First-principles data

MgCd3Te4 (#215)
functional: PET-MAD-S 1.6 (machine-learned potential)
energy of mixing from CdTe and MgTe in the F-43m structure: -4.780 meV/atom